Calculated properties

rocksalt zirconium nitride, +2.4% uniaxial strain along [001], other dimensions held
functional: HSEsol
electronic density of states near the Fermi level (within about 0.2 eV): 0.280 states/eV per atom
mean carrier speed at the Fermi energy: 11.80 10⁵ m/s
strain energy: 12.44 meV per atom
stress along the uniaxial loading direction (positive for tension): 13.11 GPa

Cu₂CoCrO₄ (space group C2/m), -1.2% biaxial strain in the (001) plane
functional: r2SCAN
remark: doubtful: the result may have an error that comes from the set-up or the analysis
maximum zone-centre phonon frequency ω_max of the modelled cell: 833.1 cm⁻¹

Sr₃Sc₂O₇ (space group I4/mmm)
functional: PBEsol
remark: without LO-TO splitting
ω_max(Γ): 585 cm⁻¹

La₂RhAuC (space group P4/mmm)
functional: HSE06
V/N: 22 Å^3/atom